crystal & symmetry & theory & r2SCAN gap without the coupling [eV] \\
\hline
Ta12MoO33 & C2 & DFT-r2SCAN & 2.79 \\
Ca$_{2}$CeHfAs$_{4}$ & P2/m, no. 10 & DFT-r2SCAN & 0.35 \\
C$_{26}$H$_{28}$CdN$_{4}$O$_{8}$ & P$\bar{1}$, no. 2 & DFT-r2SCAN & 2.94 \\
Tl$_{2}$BaCr$_{2}$O$_{8}$ & R$\bar{3}$m, no. 166 & DFT-r2SCAN & 2.73 \\
rubidium metatitanate (Rb$_{2}$TiO$_{3}$) & Cmce, no. 64 & DFT-r2SCAN & 4.46 \\
C$_{11}$H$_{9}$FN$_{2}$O$_{5}$ & P$\bar{1}$, no. 2 & DFT-r2SCAN & 3.35 \\
BaAgScSeS$_{2}$ & Cmcm, no. 63 & DFT-r2SCAN & 1.39 \\
C$_{8}$H$_{11}$NO$_{2}$S & P$\bar{1}$, no. 2 & DFT-r2SCAN & 4.25 \\
BaAu$_{2}$GeSe$_{2}$S$_{2}$ & C2, no. 5 & DFT-r2SCAN & 0.95 \\
Rb$_{2}$HgO & Cm, no. 8 & DFT-r2SCAN & 1.08 \\
Tl2CaPbO6 & R3 & DFT-r2SCAN & 0.63 \\
C$_{7}$H$_{4}$BrF$_{2}$NO & P2$_{1}$2$_{1}$2$_{1}$, no. 19 & DFT-r2SCAN & 4.11 \\